{"compound": "F on N's site near the interface of Si3N4 on the polar faces of GaN", "system": "6.1 Å into the GaN from interface 1, the Ga face, (0001), of GaN against Si3N4", "method": "HSE06", "remark": "one site in one model; shallow levels aren't counted", "stable charge state q at EF = EV (GaN) [e]": 2, "equilibrium charge state with EF at the conduction band edge of GaN [e]": 0.00}